Formula  Symmetry  Theory  Remark  Largest atomic moment [μB]  Magnetisation [T]  Lead of parallel spins over the best other order [meV per magnetic atom]
monoclinic GdBi₁₈Sb₅Se₃₆  Pm  r2SCAN+rVV10  the magnetic order is undecided  7.02  0.05  0.0